Computed values

formula  symmetry  theory  localized surface plasmon resonance quality factor −ε$_1$/ε$_2$ at 800 nm  800 nm reflectivity [%]  visible light transmittance of a film 10 nm thick [%]  reflectivity difference ΔR between polarisations at λ = 800 nm [points]
BaMgSi  P4/nmm  r²SCAN  0.00  43  21  1
Ir$_6$GeP$_2$  Immm  r²SCAN  3.42  89  46  1